Simulation summary

Q: What does r2SCAN meta-GGA give for Co2MnAl in Fm-3m?
A: The bare Drude plasma energy is 2.32 eV, the lowest plasmon frequency is 16.99 eV, the opaque-surface solar absorptance α_sol is 49 %, the visible transmittance T_vis at a film thickness of 10 nm is 23 % and the average interband dielectric loss factor ε″ over the 800–2500 nm band is 27.

Q: What does r2SCAN meta-GGA give for Rh5NiMg4 in P4/mmm, #123?
A: The bare Drude plasma energy is 5.67 eV, the lowest unscreened intraband plasma energy over electric-field directions is 4.33 eV, the lowest plasmon frequency is 14.95 eV, the localized surface plasmon resonance quality factor −ε1/ε2 at 633 nm is 0.43, the opaque-surface solar absorptance α_sol is 32 % and the visible transmittance T_vis at a film thickness of 10 nm is 27 %.

Q: What does r2SCAN meta-GGA give for Ga2MgCa4 in R-3m, #166?
A: The bare Drude plasma energy is 1.94 eV, the lowest unscreened intraband plasma energy over electric-field directions is 1.84 eV, the lowest plasmon frequency is 10.65 eV, the localized surface plasmon resonance quality factor −ε1/ε2 at 633 nm is 0.14, the opaque-surface solar absorptance α_sol is 47 % and the visible transmittance T_vis at a film thickness of 10 nm is 32 %.

Q: What does r2SCAN meta-GGA give for GaNiLa2 in P21/m, #11?
A: The bare Drude plasma energy is 2.62 eV, the lowest unscreened intraband plasma energy over electric-field directions is 2.12 eV, the lowest plasmon frequency is 12.15 eV, the opaque-surface solar absorptance α_sol is 44 %, the visible transmittance T_vis at a film thickness of 10 nm is 22 % and the width of the hyperbolic region is 0.00 eV.